First-principles data

amorphous Si3N4 with 4.3 NH2 and 4.3 NH per nm², reaction N-H* + HfCp(OMe)3 → N-Hf(C5H5)(OMe)2* + MeOH (HfCp(OMe)3 = (cyclopentadienyl)trimethoxohafnium) at a full inhibitor layer of acetylacetone (enol) (bound by Hacac + NH2* → C5H7O2* + NH3; 3.4 per nm²), less one molecule per cell,, 1.16 nm² cell, gas at 10 Pa by transition-state theory on rev-vdW-DF2//r²SCAN+rVV10 (remark: not checked against measurements; its edge-sharing tetrahedra may be unusually reactive; one patch of a glass that a learned potential made; the slab has a lower form; with estimated vibrations) → Arrhenius activation energy of the reaction from the adsorbed state (250 °C) 1.84 eV, log10 of the rate constant of the reaction from the adsorbed state in s⁻¹ (250 °C) -4.6, log10 of the reverse rate constant in s⁻¹ (250 °C) 8.8, log10 of the reaction probability per collision (250 °C) -21.4
a-SiO₂ with an OH site density of 4.1 sites/nm², reaction [C8H11O2Si]* + Ru(tmm)(CO)3 → [C8H11O2Si]Ru(tmm)(CO)2* + CO (Ru(tmm)(CO)3 = tricarbonyl(trimethylenemethane)ruthenium) at a full inhibitor layer of trimethoxy(phenyl)silane (bound by SiPh(OMe)3 + H* → SiC8H11O2* + CH4O; 2.1 per nm²), 1.45 nm² surface unit cell, gas-phase pressure of 10 Pa by transition-state theory on r²SCAN+rVV10 (remark: not checked against measurements; an unconfirmed saddle; one patch of a glass that a learned potential made; the slab has a lower form; with estimated vibrations) → Arrhenius activation energy of the reaction from the adsorbed state (250 °C) 1.77 eV, log10 of the prefactor of the reaction from the adsorbed state in s⁻¹ (250 °C) 11.9, log10 of the rate constant of the reaction from the adsorbed state in s⁻¹ (250 °C) -5.1, log10 of the reverse rate constant in s⁻¹ (250 °C) 10.6, log10 of the reaction probability per collision (250 °C) -17.2
bare Ru(0001) surface, reaction MoCl5 → MoCl4* + Cl* at a full inhibitor layer of pyridine (bound by pyridine → pyridine*; 2.5 per nm²), less one molecule per cell,, 1.57 nm² surface unit cell, gas-phase pressure of 10 Pa by transition-state theory on optB88-vdW//r²SCAN+rVV10 (remark: not checked against measurements; with estimated vibrations) → Arrhenius activation energy of the reaction from the adsorbed state (400 °C) 0.17 eV, log10 of the rate constant of the reaction from the adsorbed state in s⁻¹ (400 °C) 12.0, log10 of the reverse rate constant in s⁻¹ (400 °C) 9.7, log10 of the forward rate per site in s⁻¹, ignoring the reverse reaction (400 °C) 4.1
bare Mo(110) surface, reaction OctPO3H2 → C8H18O3P* + H* (by O-H scission; OctPO3H2 = octylphosphonic acid), 1.54 nm² surface unit cell, gas-phase pressure of 10 Pa by transition-state theory on optB88-vdW//r²SCAN+rVV10 (remark: r2SCAN+rVV10 missed its lab check on sticking probabilities; crowded by its periodic images) → Arrhenius activation energy of the reaction from the adsorbed state (250 °C) 0.02 eV, log10 of the rate constant of the reaction from the adsorbed state in s⁻¹ (250 °C) 12.6, log10 of the reverse rate constant in s⁻¹ (250 °C) -3.5, log10 of the reaction probability per collision (250 °C) 0.0
bare W(110) surface, reaction MoF6 → MoF5* + F* at a full inhibitor layer of butanethiol (bound by BuSH → C4H9* + S* + ½ H2; 2.7 per nm²), 1.48 nm² surface unit cell, gas-phase pressure of 10 Pa by transition-state theory on optB88-vdW//r²SCAN+rVV10 (remark: not checked against measurements; a higher saddle may lie on the way; an unconfirmed saddle; its electronic state is in doubt; the inhibitors move aside, over an unknown barrier; with estimated vibrations) → Arrhenius activation energy of the reaction from the adsorbed state (400 °C) 0.23 eV, log10 of the rate constant of the reaction from the adsorbed state in s⁻¹ (400 °C) 11.5, log10 of the reverse rate constant in s⁻¹ (400 °C) 9.8, log10 of the forward rate per site in s⁻¹, ignoring the reverse reaction (400 °C) 4.1
bare Cu(111) surface, reaction RuO4 → RuO3* + O* at a full inhibitor layer of 2,2,6,6-tetramethyl-3,5-heptanedione (enol) (bound by Hthd → C11H19O2* + ½ H2; 1.3 per nm²), less one molecule per cell,, 1.48 nm² surface unit cell, gas-phase pressure of 10 Pa by transition-state theory on r²SCAN+rVV10 (remark: not checked against measurements; the inhibitors move aside, over an unknown barrier; with estimated vibrations) → Arrhenius activation energy of the reaction from the adsorbed state (250 °C) 0.88 eV, log10 of the prefactor of the reaction from the adsorbed state in s⁻¹ (250 °C) 13.2, log10 of the rate constant of the reaction from the adsorbed state in s⁻¹ (250 °C) 4.7, log10 of the reverse rate constant in s⁻¹ (250 °C) 9.5, log10 of the forward rate per site in s⁻¹, ignoring the reverse reaction (250 °C) 4.1
a-HfO₂ with an OH site density of 6.7 sites/nm², reaction [C4H10O3P]H* + Hf(MeCp)2Me(OMe) → [C4H10O3P]Hf(MeCp)2(OMe)* + CH4 (Hf(MeCp)2Me(OMe) = methoxo(methyl)bis(methylcyclopentadienyl)hafnium) at a full inhibitor layer of butylphosphonic acid (bound by BuPO3H2 + OH* → PC4H10O3* + H2O; 3.3 per nm²), 1.19 nm² surface unit cell, gas-phase pressure of 10 Pa by transition-state theory on ωB97M-V//r²SCAN+rVV10 (remark: not checked against measurements; one patch of a glass that a learned potential made; with estimated vibrations) → Arrhenius activation energy of the reaction from the adsorbed state (250 °C) 1.02 eV, log10 of the rate constant of the reaction from the adsorbed state in s⁻¹ (250 °C) 2.5, log10 of the reaction probability per collision (250 °C) -7.1
amorphous TiO2 with 4.1 OH per nm², reaction Mo(cht)(CO)3 → Mo(cht)(CO)2* + CO (Mo(cht)(CO)3 = tricarbonyl(cycloheptatriene)molybdenum), 1.46 nm² cell, gas at 10 Pa by transition-state theory on rev-vdW-DF2//r²SCAN+rVV10 (remark: this method missed its lab check on sticking probabilities; one patch of a glass that a learned potential made; with estimated vibrations) → Arrhenius activation energy of the reaction from the adsorbed state (250 °C) 1.60 eV, log10 of the rate constant of the reaction from the adsorbed state in s⁻¹ (250 °C) -2.7, log10 of the reverse rate constant in s⁻¹ (250 °C) 8.7, log10 of the reaction probability per collision (250 °C) -13.7
amorphous Al2O3 with 7.2 OH per nm², reaction O-H* + SiMe2(NMe2)2 → O-SiMe2(NMe2)* + HNMe2 (SiMe2(NMe2)2 = bis(dimethylamino)dimethylsilane), 1.11 nm² cell, gas at 10 Pa by transition-state theory on r²SCAN+rVV10 (remark: this method missed its lab check on sticking probabilities; a higher saddle may lie on the way; one patch of a glass that a learned potential made; the slab has a lower form) → Arrhenius activation energy of the reaction from the adsorbed state (250 °C) 0.76 eV, log10 of the prefactor of the reaction from the adsorbed state in s⁻¹ (250 °C) 11.7, log10 of the rate constant of the reaction from the adsorbed state in s⁻¹ (250 °C) 4.4, log10 of the reverse rate constant in s⁻¹ (250 °C) 12.0, log10 of the reaction probability per collision (250 °C) -4.5
bare TiN(100) slab, reaction BuCHCH2 → C6H11* + H* (by C-H scission, on the surface's metal atoms; BuCHCH2 = 1-hexene), 1.16 nm² surface unit cell, gas-phase pressure of 10 Pa by transition-state theory on optB88-vdW//r²SCAN+rVV10 (remark: r2SCAN+rVV10 missed its lab check on sticking probabilities; crowded by its periodic images) → Arrhenius activation energy of the reaction from the adsorbed state (250 °C) 1.19 eV, log10 of the rate constant of the reaction from the adsorbed state in s⁻¹ (250 °C) 1.3
a-Ta₂O₅ with an OH site density of 4.7 sites/nm², reaction Ru(dmbd)(CO)3 → Ru(dmbd)(CO)2* + CO (Ru(dmbd)(CO)3 = tricarbonyl(2,3-dimethylbutadiene)ruthenium), 1.27 nm² surface unit cell, gas-phase pressure of 10 Pa by transition-state theory on ωB97M-V//r²SCAN+rVV10 (remark: r2SCAN+rVV10 missed its lab check on sticking probabilities; one patch of a glass that a learned potential made; other bonds change too; the slab has a lower form) → Arrhenius activation energy of the reaction from the adsorbed state (250 °C) 1.64 eV, log10 of the rate constant of the reaction from the adsorbed state in s⁻¹ (250 °C) -2.4, log10 of the reverse rate constant in s⁻¹ (250 °C) 6.6, log10 of the reaction probability per collision (250 °C) -10.2
hydroxylated m-ZrO₂(1̄11) surface (4.5 bridging OH/nm²), reaction O-H* + MoCl5 → O-MoCl4* + HCl at a full inhibitor layer of (dimethylamino)trimethylsilane (bound by SiMe3(NMe2) + H* → SiC3H9* + C2H7N; 3.0 per nm²), less one molecule per cell,, 1.33 nm² surface unit cell, gas-phase pressure of 10 Pa by transition-state theory on r²SCAN+rVV10 (remark: not checked against measurements; from a constrained structure, not a true saddle; with estimated vibrations) → Arrhenius activation energy of the reaction from the adsorbed state (400 °C) 0.44 eV, log10 of the prefactor of the reaction from the adsorbed state in s⁻¹ (400 °C) 13.6, log10 of the rate constant of the reaction from the adsorbed state in s⁻¹ (400 °C) 10.3, log10 of the reverse rate constant in s⁻¹ (400 °C) 9.9, log10 of the reaction probability per collision (400 °C) 0.0
bare Co(0001) surface, reaction CoCp2 → C10H9Co* + H* (by C-H scission; CoCp2 = bis(cyclopentadienyl)cobalt) at a full inhibitor layer of acetylacetone (enol) (bound by Hacac → C5H7O2* + ½ H2; 2.7 per nm²), less one molecule per cell,, 1.47 nm² surface unit cell, gas-phase pressure of 10 Pa by transition-state theory on optB88-vdW//r²SCAN+rVV10 (remark: not checked against measurements; its electronic state is in doubt; with estimated vibrations) → Arrhenius activation energy of the reaction from the adsorbed state (250 °C) 0.57 eV, log10 of the rate constant of the reaction from the adsorbed state in s⁻¹ (250 °C) 7.6, log10 of the reverse rate constant in s⁻¹ (250 °C) 5.8, log10 of the reaction probability per collision (250 °C) 0.0
amorphous WO3 with 4.1 OH per nm² (a model of tungsten's native oxide), reaction O-H* + MoOCl4 → O-MoOCl3* + HCl, 1.46 nm² cell, gas at 10 Pa by transition-state theory on r²SCAN+rVV10 (remark: this method missed its lab check on sticking probabilities; a lower path may exist; one patch of a glass that a learned potential made; the saddle may be that of another motion) → Arrhenius activation energy of the reaction from the adsorbed state (250 °C) 0.81 eV, log10 of the prefactor of the reaction from the adsorbed state in s⁻¹ (250 °C) 13.2, log10 of the rate constant of the reaction from the adsorbed state in s⁻¹ (250 °C) 5.3, log10 of the reverse rate constant in s⁻¹ (250 °C) 7.6, log10 of the reaction probability per collision (250 °C) -3.4
GaN(0001) with every outermost Ga atom capped, 75% by OH and 25% by H₂O, reaction OH* + BuSH → SBu* + H2O (BuSH = butanethiol), 1.05 nm² surface unit cell, gas-phase pressure of 10 Pa by transition-state theory on ωB97M-V//r²SCAN+rVV10 (remark: r2SCAN+rVV10 missed its lab check on sticking probabilities; a lower path may exist; other bonds change too; the polar slab has an unscreened field; the slab has a lower form) → Arrhenius activation energy of the reaction from the adsorbed state (250 °C) 1.28 eV, log10 of the rate constant of the reaction from the adsorbed state in s⁻¹ (250 °C) -1.8, log10 of the reverse rate constant in s⁻¹ (250 °C) 0.8, log10 of the reaction probability per collision (250 °C) -14.3
OH-terminated a-MoO₃ (4.1 OH/nm²) as a model for molybdenum native oxide, reaction O-H* + Mo(NMe2)4 → O-Mo(NMe2)3* + HNMe2 (Mo(NMe2)4 = tetrakis(dimethylamido)molybdenum), 1.46 nm² surface unit cell, gas-phase pressure of 10 Pa by transition-state theory on optB88-vdW//r²SCAN+rVV10 (remark: r2SCAN+rVV10 missed its lab check on sticking probabilities; a higher saddle may lie on the way; a structure isn't fully relaxed; an unconfirmed saddle; one patch of a glass that a learned potential made) → Arrhenius activation energy of the reaction from the adsorbed state (250 °C) 0.88 eV, log10 of the rate constant of the reaction from the adsorbed state in s⁻¹ (250 °C) 3.3, log10 of the reaction probability per collision (250 °C) 0.0
clean (001) surface of C54-TiSi₂, reaction SiMe3(NMe2) → C5H14NSi* + H* (by C-H scission; SiMe3(NMe2) = (dimethylamino)trimethylsilane), 1.57 nm² surface unit cell, gas-phase pressure of 10 Pa by transition-state theory on rev-vdW-DF2//r²SCAN+rVV10 (remark: this method missed its lab check on sticking probabilities; includes a rearrangement of the surface; the slab has a lower form) → Arrhenius activation energy of the reaction from the adsorbed state (250 °C) 0.62 eV, log10 of the rate constant of the reaction from the adsorbed state in s⁻¹ (250 °C) 6.6
Cu2O(100) with 5.6 bridging OH per nm² (a model of copper's native oxide), reaction OH* + BuPO3H2 → O2P(OH)Bu* + H2O (BuPO3H2 = butylphosphonic acid), 1.43 nm² cell, gas at 10 Pa by transition-state theory on optB88-vdW//r²SCAN+rVV10 (remark: r2SCAN+rVV10 missed its lab check on sticking probabilities) → Arrhenius activation energy of the reaction from the adsorbed state (250 °C) 0.43 eV, log10 of the rate constant of the reaction from the adsorbed state in s⁻¹ (250 °C) 8.8, log10 of the reaction probability per collision (250 °C) 0.0